Calculated properties

formula & case & functional & remark & mean initial-state C 1s binding-energy shift (relative to the mean line inside the 4H-SiC) [eV] & lowest initial-state C 1s binding-energy shift (relative to the mean line inside the 4H-SiC) [eV] & highest initial-state C 1s binding-energy shift (relative to the mean line inside the 4H-SiC) [eV] \\
\hline
model 2 of a 4H-SiC slab with SiO$_2$-covered polar surfaces & model's 7 C atoms bonded to three Si and one H in the 4H-SiC in a stack & PBEsol on HSE06 geometries & atoms' shifts narrowly missed their lab check; one small model of the interface & -0.08 & -0.22 & 0.50 \\